amorphous gallium-zinc oxide (5:1 Ga:Zn), Ga atom (neighbours O at 1.83, 1.84, 1.85 and 1.86 Å; nearest metal Ga at 3.05 Å; 2.5 Å from the defect) at interstitial H (charge +1; as a hydroxyl; nearest metals Ga at 2.3 Å, Ga at 2.4 Å, Ga at 2.5 Å, Ga at 2.5 Å and Ga at 3.1 Å) | r2SCAN (remark: not checked against measurements; a learned potential made the glass; without the cell's charged background, about 0.2 eV higher per unit of positive charge; with the core hole its sign may differ) | Ga 1s XPS binding energy shift (initial-state approximation) referenced to the mean of all Ga sites in the defect-free film: 0.37 eV | initial-state Ga 1s core-level binding energy shift relative to the same atom in the defect-free structure: 0.54 eV